Q: What does HSE06 give for LuN3O2P2 in No. 14?
A: The computed E<sub>g</sub> is 5.31 eV.

Q: What does r²SCAN give for CaAl2SiO4(OH)4 in I41/a?
A: The self-trapped hole (STH) level above E<sub>v</sub> is 2.43 eV and the hole self-trapping energy is 0.99 eV.

Task: estimate the r²SCAN result for Li<sub>6</sub>SrCa<sub>3</sub>P<sub>2</sub>N<sub>8</sub> (12-2) in P2<sub>1</sub>/c, no. 14.
Answer: ionization potential (IP) 3.05 eV

Task: estimate the r²SCAN result for intermetallic Sc<sub>4</sub>Pb<sub>3</sub> in I-43d, no. 220.
Answer: crystallographic density D<sub>x</sub> 7.66 g/cm3, E<sub>hull</sub> (compound itself excluded from the hull) -2 meV per atom, cohesive energy 4.09 eV/atom and total DOS at the Fermi energy 0.18 per eV per atom